Compound; Space group; System; Method; Result
intermetallic RhPt₂; P3̄m1, trigonal; +0.75% biaxial strain parallel to (0001); PBEsol; computed band gap 0.00 eV
IrCoSi₂ (iridium cobalt silicide); P4/mmm, tetragonal; -; PBEsol; formation energy -0.46 eV per atom
CaCl2-type vanadium dioxide; Pnnm, orthorhombic; -; HSEsol; magnetic moment 0.33 μB per atom
C3 Si2 Ti1; P3m1, trigonal; -; PET-MAD-S 1.6 (machine-learned potential); "elastic constant C44 79.72 GPa; Poisson's ratio (Hill average) 0.246; longitudinal speed of sound in a polycrystal 10.01 km/s; transverse speed of sound in a polycrystal 5.809 km/s; elastic Debye temperature 856.6 K"